| crystal | functional | remark | result |
|---|---|---|---|
| the gas-phase protolysis Al(CH3)2Cl + HI → Al(CH3)ClI + CH4 | CCSD(T)//ωB97X-D3(BJ) | - | 298 K reaction enthalpy -146.2 kJ mol⁻¹ |
| gas-phase reaction Y(OiPr)3 + H2O → Y(OH)(OiPr)2 + iPrOH | CCSD(T)//PBE0-D3(BJ) | not checked against measurements | ΔH_298K for the reaction 10.1 kJ mol⁻¹ |
| gas-phase reaction ZnH(SiH3) → Zn + SiH4 | ωB97M(2)//PBE0-D3(BJ) | not checked against measurements | ΔH_298K for the reaction -3.2 kJ mol⁻¹ |
| the gas-phase oxidative addition MoCp2 + H2O → MoHCp2(OH) | r2SCAN-D4//ωB97X-D3(BJ) | the same calculation in ωB97M-V missed its lab check on transition metals' reaction enthalpies | 298 K reaction enthalpy -93.9 kJ mol⁻¹ |